formula; space group; functional; remark; average electron effective mass [m₀]
CuAlTe2; Pm; PBEsol+D3(BJ); doubtful; 0.47